clinopyroxene MnGeO<sub>3</sub>; r2SCAN+U; conduction-band effective mass 0.37 m₀
NiPd<sub>4</sub>AlAs (P4/mmm); DFT-r2SCAN; abs. cross section per particle volume (small sphere in water, 400–700 nm) 17 μm²/μm³; abs. cross section per particle volume (small sphere in water, 700–1350 nm) 2.6 μm²/μm³
AgPdIrO4 (Imma); DFT-HSE06; computed minimum direct band gap 0.51 eV
La2IrCu3Sn4 (P-4m2); DFT-r2SCAN; R at λ = 450 nm 45 %; R at λ = 550 nm 54 %; R at λ = 633 nm 55 %; R at λ = 650 nm 55 %
C<sub>16</sub>H<sub>8</sub>Br<sub>2</sub>N<sub>2</sub> (Cc); r2SCAN+rVV10; mean C Bader volume 10.4 Å3; mean H Bader volume 6.2 Å3; mean N Bader volume 22.7 Å3; mean Br Bader volume 33.4 Å3
KMg<sub>2</sub>MoF<sub>8</sub> (C2/m); r2SCAN+U; energy offset ΔE to the next same-spin valence band 0.04 eV; energy spacing ΔE between the α- and β-spin valence-band tops 2.62 eV
Ti<sub>2</sub>Fe<sub>3</sub>Al (P4/mmm); DFT-r2SCAN; net magnetic moment μ 0.00 Bohr magnetons per atom
Nb<sub>5</sub>CrRu<sub>4</sub> (P4/mmm); DFT-r2SCAN; DOS at the Fermi level 0.52 per eV per atom
KNa2DyCl6 (R3); DFT-HSE06 (remark: 4f levels left out); computed minimum direct band gap 6.97 eV
PdTi<sub>4</sub>S<sub>8</sub> (C2/m); DFT-r2SCAN; Pd-4d N(E<sub>F</sub>) per eV per Pd atom 0.37; Ti-3d N(E<sub>F</sub>) per eV per Ti atom 0.34; S-3p N(E<sub>F</sub>) per eV per S atom 0.085
Ca<sub>2</sub>ZnBiAs (P2<sub>1</sub>/m); r2SCAN+rVV10; elastic stiffness constant C<sub>11</sub> 52.4 GPa; elastic stiffness constant C<sub>12</sub> 24.3 GPa; elastic stiffness constant C<sub>13</sub> 19.3 GPa; elastic stiffness constant C<sub>22</sub> 104 GPa; elastic stiffness constant C<sub>23</sub> 21.5 GPa; elastic stiffness constant C<sub>33</sub> 53.9 GPa
GdYBiO<sub>2</sub> (I4mm); DFT-r2SCAN; nearest-neighbour Y–O distance 2.23 angstrom; nearest-neighbour Gd–O distance 2.26 angstrom; nearest-neighbour Y–Bi distance 3.56 angstrom
Fe<sub>3</sub>Ir (P6<sub>3</sub>/mmc); DFT-r2SCAN; resistivity × MFP, worst axis 14.3 ×10⁻¹⁶ Ω m²
CaTiMo(PO<sub>4</sub>)<sub>3</sub> (R3c); r2SCAN+U; number of electrons in occupied 3d states per Ti atom 1.9; occupied Ti 3d band center relative to the valence band maximum -5.57 eV; number of electrons in occupied 4d states per Mo atom 4.0; occupied Mo 4d band center relative to the valence band maximum -2.81 eV; number of electrons in occupied 3p states per P atom 1.0; occupied P 3p band center relative to the valence band maximum -6.86 eV
Mo<sub>5</sub>C<sub>2</sub> (C2/c); DFT-r2SCAN; elastic stiffness constant C<sub>11</sub> 503 GPa; elastic stiffness constant C<sub>12</sub> 181 GPa; elastic stiffness constant C<sub>13</sub> 218 GPa; elastic stiffness constant C<sub>22</sub> 470 GPa; elastic stiffness constant C<sub>23</sub> 233 GPa; elastic stiffness constant C<sub>33</sub> 446 GPa
TiTa<sub>2</sub>C<sub>3</sub> (Immm); DFT-r2SCAN; Ta NQCC (absolute value) 125 MHz; highest nuclear quadrupole resonance frequency of tantalum 24.1 MHz